{"compound": "cleavage of the Hf–O bond by aqueous OH⁻ in the Hf(OH)3-OHf(OH)3 cluster model of HfO2", "system": "1 M etchant, +4 explicit H2O, hydrolytic cleavage", "method": "r2SCAN-D4/SMD//B3LYP-D4", "remark": "this method missed its lab check; the change with temperature is unreliable; the metal has fewer neighbors than in many solids, so may react far more easily than its film; the metal may hold too few waters; ωB97M-V's barriers on metals are below measured ones; forms with a further bridge, which can be much lower, were left out", "log10 of the Eyring rate per bond in s⁻¹ (80 °C, 1 mol/L of etchant)": 4.7}